| compound | space group | method | remark | result |
|---|---|---|---|---|
| BaCaV2O6 | P4/mmm, #123 | PBEsol | doubtful: it includes the strain energy of another functional's geometry | formation energy per atom -3.03 eV per atom |
| Rb3FeV2O8 | P-3m1 | PBE+U | - | net magnetization 0.36 μB per atom |